Computed values

c-Si, Zn–Zn complex (Zn_Si–Zn_Si), charge -1, spin 1/2, about C2h symmetry, nucleus: Si with 1 Zn at 2.33 Å and 3 Si at 2.33 to 2.36 Å, 4.02 Å from the atom with the most spin, mean of 2 alike
functional: DFT-HSE06
remark: probably depends on the cell's size; rough, as it's sensitive to the k-mesh; the isotropic part lacks core polarization
²⁹Si a_iso: 9.11 MHz
anisotropic ²⁹Si hyperfine constant b (A∥ = a + 2b): -0.79 MHz

alpha-quartz SiO2, P–F complex (P_Si–F_i), charge +1, spin 1/2, about C1 symmetry, nucleus: Si with 4 O at 1.59 to 1.68 Å, 1.68 Å from the atom with the most spin
functional: DD-PBE0 on HSE06 geometries
remark: HSE06, which gave the structure, may spread the hole too far; the isotropic part lacks core polarization
²⁹Si a_iso: 29.3 MHz
anisotropic ²⁹Si hyperfine constant b (A∥ = a + 2b): -1.02 MHz

β-Si3N4 in P63/m, Cr on Si's site, charge -1, spin 3/2, about Cs symmetry, nucleus: Si with 4 N at 1.66 to 1.74 Å, 2.97 Å from the atom with the most spin, mean of 2 alike
functional: r²SCAN on HSE06 geometries
remark: the isotropic part lacks core polarization
²⁹Si a_iso: -7.52 MHz
anisotropic ²⁹Si hyperfine constant b (A∥ = a + 2b): 0.51 MHz

3C-SiC in F-43m, B-on-C substitution, 3C polytype, charge 0, spin 1/2, about C1 symmetry, nucleus: Si with 3 C at 1.89 to 1.90 Å and 1 B at 1.92 Å, 1.92 Å from the atom with the most spin
functional: DD-PBE0 on HSE06 geometries
remark: the isotropic part lacks core polarization
²⁹Si a_iso: 18.8 MHz
anisotropic ²⁹Si hyperfine constant b (A∥ = a + 2b): -0.12 MHz

Si2N2O in Cmc21, C on N's site, charge 0, spin 1/2, about C1 symmetry, nucleus: Si with 1 O at 1.62 Å and 3 N at 1.72 to 1.73 Å, 4.44 Å from the atom with the most spin
functional: r²SCAN on HSE06 geometries
remark: the isotropic part lacks core polarization
²⁹Si a_iso: -6.60 MHz
anisotropic ²⁹Si hyperfine constant b (A∥ = a + 2b): -0.86 MHz